Computed values

Compound; Space group; Functional; Remark; Heat of formation [eV atom⁻¹]
tetragonal PbSiS₄; I-4, #82; AM05; doubtful: it includes the strain energy of another functional's geometry; -0.3
tetragonal intermetallic ZrRuIr₆; P4/mmm, #123; MACE-MPA-0 (machine-learned potential); -; -0.3